Computed values

formula & space group & system & functional & bulk modulus [GPa] \\
\hline
ZrTiTa2Co2 & Cmmm & 1 + 1 superlattice & EAM (force field) & 146 \\